GaP (R-3m), (11-20) surface, 5.8 Å film
functional: PBE0@PBE
electron affinity χ: 4.3 eV
experimental value: GaP (F-43m): electron affinity = 4 eV (300 K)

Sc3AlN4 (C2/m), neutral Al vacancy, 32-atom cell, from the pure elements
functional: r²SCAN
energy of formation: 8.2 eV

trigonal N$_{2}$SiZn (P3m1, #156), (11$\bar{2}$0) surface, 9.2 Å film
functional: HSE06@PBE
computed bandgap energy: 2.4 eV

D0a NbNi$_{3}$, (100) surface, 4.2 Å film
functional: PET-MAD-S 1.6 (machine-learned potential)
specific surface energy: 2.4 J/m^2

FeB-type SiTi, neutral C at an interstitial site (C$_\text{i}$), 32-atom cell
functional: r²SCAN
maximum host-atom displacement: 0.171 Å

orthorhombic BrIIn$_{2}$ (Amm2, #38), (010) surface, 11.6 Å film
functional: r²SCAN
electron affinity χ: 3.5 eV

orthorhombic Al$_{2}$As$_{2}$InP (Imm2, #44), (100) surface, 4.1 Å film
functional: HSE06@PBE
computed E$_{g}$^dir: 2.659 eV

orthorhombic CdPt$_{2}$Sr$_{2}$ (Immm, #71), (100) surface, 9.1 Å film
functional: GGA-PBEsol
remark: doubtful
near-Fermi-level density of states (DOS, window half-width ≈ 0.2 eV): 0.446 states/eV per atom

monoclinic HfMo$_{2}$O$_{8}$Ti (P2, #3)
functional: MACE-MPA-0 (machine-learned potential)
Θ$_{D}$ (elastic): 343.1 K

rhombohedral PbSSeSn (R3m, #160), (11$\bar{2}$0) surface, 6.4 Å film
functional: PET-OMat-S (machine-learned potential)
specific surface energy: 0.4 J/m^2

trigonal Pt$_{3}$Se$_{10}$Ti$_{2}$ (P$\bar{3}$m1, #164), neutral vacancy on the Se sublattice (VSe) (site 1 of 5), 45-atom cell
functional: LDA
near-Fermi-level density of states (DOS, window half-width ≈ 0.4 eV): 0.377 states/eV per atom

face-centered cubic Pt, Ni on a lattice site (NiPt), 6.25% Ni
functional: WC
near-Fermi-level density of states (DOS, window half-width ≈ 0.4 eV): 1.588 states/eV per atom

monoclinic S$_{3}$Sb$_{2}$Sc$_{2}$Te$_{3}$ (Cm, #8), two-dimensional (2D) nanosheet, 2 layers
functional: rev-vdW-DF2
remark: doubtful
electron affinity χ: 4.5 eV

tetragonal B$_{2}$CNi$_{2}$Y (I4/mmm, #139), (100) surface, 5.3 Å film
functional: GGA-PBE
near-Fermi-level density of states (DOS, window half-width ≈ 0.2 eV): 0.549 states/eV per atom

cubic AsGa, (110) surface, 16.3 Å film
functional: HSE06@PBE
valence band maximum below the vacuum level: 5.3 eV
experimental value: ionisation energy = 5.5 eV (zinc blende, single crystal, (110) face, cleaved in UHV)

orthorhombic SSeSn (Imma, #74), neutral Se-on-S antisite (SeS), 24-atom cell, from the pure elements
functional: PBE+D3(BJ)
energy of formation: 0.3 eV

B2 AlRu (Pm$\bar{3}$m, #221), (110) surface, 4.2 Å film
functional: GGA-PBE
near-Fermi-level density of states (DOS, window half-width ≈ 0.2 eV): 1.559 states/eV per atom

monoclinic Ba$_{3}$HfO$_{9}$Ti$_{2}$ (Cm, #8), neutral vacancy on the Ba sublattice (VBa) (site 1 of 3), 30-atom cell, from the pure elements
functional: SevenNet-0 (machine-learned potential)
energy of formation: 8.1 eV

cubic Al (Fm$\bar{3}$m, #225), (001) surface, 16.1 Å film
functional: LDA
specific surface energy: 1.2 J/m^2
experimental value: Al (Fm-3m): mean surface energy = 1.08 J/m² (polycrystal)

hexagonal CoCu (P$\bar{6}$m2, #187), (11$\bar{2}$0) surface, 3.7 Å film
functional: GGA-PBE
mean nearest-neighbour (NN) spacing: 2.358 Å
z$_{max}$ − z$_{min}$ of the slab's atomic positions: 2.494 Å
minimum interatomic distance: 2.170 Å

monoclinic CoPtSi$_{2}$Ti$_{2}$ (P2$_{1}$/m, #11)
functional: MACE-MPA-0 (machine-learned potential)
E$_{form}$: -0.9 eV per atom

rhombohedral CdSSeZn (R3m, #160)
functional: GGA-PBEsol
E$_{form}$: -0.7 eV per atom

monoclinic Bi$_{3}$S$_{2}$SbSe$_{3}$Te (Cm, #8), two-dimensional (2D) nanosheet, 2 layers
functional: r2SCAN+D3(BJ)
mean nearest-neighbour (NN) spacing: 2.819 Å
thickness between the outermost atoms: 16.80 Å
mean interlayer d-spacing: 9.790 Å

orthorhombic C$_{3}$Si$_{2}$Sn (Imm2, #44)
functional: rev-vdW-DF2
E$_{form}$: 0.6 eV per atom